DFT results

Task: estimate the PBEsol on HSE06 geometries result for Ru on the Sn site in cassiterite (tin dioxide) (charge 0, spin 1, about D2h symmetry, nucleus: Ru with 6 O at 1.98 to 2.01 Å, part of the defect and with the most spin) (remark: transition-metal guests' couplings missed their lab check; the orbital term is left out, and may be large).
Answer: isotropic ¹⁰¹Ru hyperfine coupling a 56.0 MHz and axial ¹⁰¹Ru hyperfine coupling b (A∥ = a + 2b) -16.4 MHz